Computed values

With DFT-r2SCAN, we obtain for O interstitial in amorphous InGaZnO$_{4}$ (cooling rate 270 K/ps) (at a site where it rests at charge 0 as a peroxide ion, with O bonded to Zn at 2.02 Å, Ga at 2.06 Å, and O bonded to Ga at 1.98 Å, Zn at 2.03 Å) (remark: a learned potential made the glass; not checked against measurements, and a related check on crystals missed; a single hole may be bound too weakly; one site in one model; includes a lasting rearrangement of the glass) a transition level ε(0/1-) measured down from the CBM of 1.05 eV, a transition level ε(1-/2-) measured down from the CBM of 0.96 eV, an acceptor ionization energy (0/1-) of 0.45 eV and a transition level ε(1-/2-) measured from the VBM of 0.54 eV.